Calculated properties

Formula	Space group	Method	Positron lifetime in the perfect crystal [ps]
trigonal GdY₂Zn₃	P3̄m1, trigonal	two-component LDA	179
orthorhombic FeAsO₄	C222₁, orthorhombic	two-component LDA	247